When rhombohedral PdRhSe$_{3}$ (10-10) in R-3, #148 (5.5 Å film) is calculated with PET-OMAD-S (machine-learned potential), the surface energy is 0.80 J/m².
When tetragonal MgZrRh (100) in P4/nmm, #129 (9.7 Å film) is calculated with DFT (LDA) (remark: doubtful: it includes the strain energy of another functional's geometry), the surface energy is 2.17 J/m².
We ran WC on orthorhombic InGa$_{2}$AsSb$_{2}$ (100) in Imm2, #44 (8.6 Å film) (remark: doubtful: it includes the strain energy of another functional's geometry) and found that its surface energy is 0.52 J/m².
When cubic V$_{2}$WFe (110) in Fm-3m, #225 (10.4 Å film) is calculated with DFT-PBEsol, the surface energy is 3.19 J/m².
When monoclinic CsSnSb (110) in C2/m, #12 (8.4 Å film) is calculated with DFT-HSE06 (remark: doubtful: it includes the strain energy of another functional's geometry), the surface energy is 0.24 J/m².
We ran DFT (LDA) on trigonal Y$_{3}$ScC$_{2}$Se$_{2}$ (11-20) in P3m1, #156 (5.5 Å film) (remark: doubtful: it includes the strain energy of another functional's geometry) and found that its surface energy is 1.74 J/m².
When orthorhombic TaWN$_{2}$ (110) in Cmc2$_{1}$, #36 (12.2 Å film) is calculated with DFT-r2SCAN, the surface energy is 2.29 J/m².
We ran DFT-r2SCAN on monoclinic Sc$_{6}$SiSe$_{3}$S$_{2}$ (010) in C2/m, #12 (5.6 Å film) and found that its surface energy is 1.03 J/m².
When trigonal Mg$_{2}$Y$_{3}$In (10-10) in P-3m1, #164 (9.1 Å film) is calculated with PET-MAD-S 1.6 (machine-learned potential), the surface energy is 1.14 J/m².
When tetragonal Co$_{6}$Pd (100) in I4/mmm, #139 (6.3 Å film) is calculated with MEAM (force field), the surface energy is 2.19 J/m².
We ran DFT-HSE06 on the (11-20) surface of V3Mo2 in R-3m (6.3 Å film) (remark: doubtful: it includes the strain energy of another functional's geometry) and found that its surface energy is 3.14 J/m².
When orthorhombic RhSn$_{4}$ (110) in Ccce, #68 (11.1 Å film) is calculated with DFT-HSE06 (remark: doubtful: it includes the strain energy of another functional's geometry), the surface energy is 0.74 J/m².